DFT results

Formula	System	Method	Remark	log10 of the ratio of the uptake rate on Mo(110) to that on SiO2 at 150 °C
clean Mo(110) compared with amorphous SiO2 with an OH density of 4.1 nm⁻²	initial uptake of bis(ethylbenzene)molybdenum after the inhibitor acetic acid (100 Pa; a layer with a one-molecule gap in each cell wherever it stays), gas-phase precursor at a pressure of 10 Pa	transition-state theory on r²SCAN+rVV10 (no better than guessing on published processes)	this method missed its lab check on sticking probabilities; first steps on ideal surfaces, not a film's selectivity; one patch of a glass that a learned potential made; the slab has a lower form; this approach missed its lab check on selectivity; uptake on SiO2 is rough	21.0